First-principles data

Formula & Symmetry & System & Method & Remark & Isotropic part of the ⁸⁹Y hyperfine tensor [MHz] & Axial component b of the ⁸⁹Y hyperfine tensor (where A∥ = a + 2b) [MHz] \\
\hline
cubic Y2O3 & Ia-3 & Ca on Y's site next to a vacancy of O, charge 0, spin 1/2, on the Y site with 6 O at a mean 2.28 Å, about C1 symmetry, nucleus: Y with 5 O at 2.22 to 2.30 Å, with the most spin & r2SCAN on HSE06 geometries & the isotropic part lacks core polarization & -73.6 & -7.34 \\